Computed values

According to WC, tetragonal Ir2 Sb1 Y5 in I4/mcm has a density of states within about 0.4 eV of the Fermi level of 0.883 states/eV per atom.

At the r2SCAN level, the (10-10) surface of Hf3PtCu2Zn3 in P-62m (17.7 Å film) shows a surface energy of 2.23 J/m2.

According to r2SCAN+rVV10, cubic Ag1 Al4 Ni7 Ti4 in P-43m (remark: doubtful) has an energy of mixing from TiAg2Al and TiNi2Al in the Fm-3m structure of 32.84 meV/atom.

According to r2SCAN, indium substituting for platinum in tetragonal Pt2 Si1 in I4/mmm (1 in 16) has a substitution energy of 2.59 eV.

According to GAM, the orthorhombic Au1 Ni2 Zn1(100) surface in Pmmn (8.5 Å film) (remark: doubtful: the cells may differ in a second way, such as a distortion that only some of them made, so their differences needn't come from the stated change) has a work function of 4.74 eV.

According to HSE12, the rhombohedral Al1 La2 Pt1(11-20) surface in R3m (9.1 Å film) (remark: doubtful: it includes the strain energy of another functional's geometry) has a surface energy of 1.10 J/m2.

At the PET-OMat-S (machine-learned potential) level, monoclinic Al1 Co12 Fe10 In1 in C2/m shows a volume of 11.8 Å³/atom.

According to LDA, the trigonal Al1 Ge1 P1(11-20) surface in P3m1 (3.9 Å film) has an ionization energy of 5.33 eV.

At the HSE06 level, platinum substituting for iridium (next to 12 Ir) in cubic Cr1 Ir7 in Fm-3m (1 in 28) shows a density of states within about 0.4 eV of the Fermi level of 0.617 states/eV per atom, a spin polarisation near the Fermi level of 15.45 % and a largest spin moment on one atom of 3.094 μB.

According to PBEsol, neutral interstitial nitrogen in monoclinic Fe8 Mn1 Pd1 Pt2 in Pm (24-atom cell, from the pure elements) (remark: not the ground state) has a formation energy of -1.54 eV.

At the PBEsol level, a neutral oxygen vacancy (next to 1 Cu) in orthorhombic Cu1 O3 Y1 in Pnma (40-atom cell) (remark: doubtful) shows a net spin moment of the cell of 0.146 μB and a largest spin moment on one atom of 0.173 μB.

According to LDA, the tetragonal Nb1 V4 W5(110) surface in P4/mmm (4.4 Å film) has a density of states within about 0.2 eV of the Fermi level of 1.409 states/eV per atom.

According to revTPSS, tantalum substituting for hafnium in trigonal C2 Hf1 Zr3 in P-3m1 (25% Ta) has a density of states within about 0.4 eV of the Fermi level of 0.795 states/eV per atom.

At the rVV10 level, the orthorhombic Ti1 V3(110) surface in Cmcm (9.9 Å film) shows a density of states within about 0.2 eV of the Fermi level of 1.523 states/eV per atom.

At the PBEsol+DMFT level, a neutral cobalt vacancy (site 3 of 3) in tetragonal Co3 Pt1 in I4/mmm (32-atom cell) (remark: doubtful: the cell, or its vacuum, may be too small for this result) shows a largest lasting moment of a d shell in the paramagnet of 1.425 μB and a largest instantaneous moment of a d shell of 1.826 μB.

At the HSE06 level, the monoclinic Pt7 Rh3(100) surface in C2/m (20.6 Å film) shows a density of states within about 0.2 eV of the Fermi level of 1.124 states/eV per atom.